First-principles data

AlSr2Ge3 [No. 69] by r2SCAN meta-GGA -> resistivity × MFP, worst axis 50.1 ×10⁻¹⁶ Ω m²
Ag3Y [No. 139] by r2SCAN meta-GGA -> resistivity × MFP, worst axis 17.8 ×10⁻¹⁶ Ω m²
Y3NS2 [No. 164] by r2SCAN meta-GGA -> resistivity × MFP, worst axis 17.8 ×10⁻¹⁶ Ω m²
Sc4Ni2RuGa [R-3m] by r2SCAN meta-GGA -> resistivity × MFP, worst axis 15.9 ×10⁻¹⁶ Ω m², degree of transport spin polarisation -11 %